Calculated properties

crystal & symmetry & functional & long-wavelength refractive index & optical dielectric constant & refractive index n (λ = 589 nm) & Δn (long-wavelength limit) & birefringence at a wavelength of 589 nm & direct absorption onset at α = 1 μm⁻¹ [eV] \\
\hline
InLaBa2Se4 & P2/m & r2SCAN+rVV10 shifted to the HSE06 gap & 2.59 & 6.73 & 2.95 & 0.159 & 0.288 & 1.83 \\